DFT results

## Ta3NbC2 (P2/m, no. 10)
SCAN results
density of electronic states g(E) within roughly 0.4 eV on either side of the Fermi level: 0.279 states/eV per atom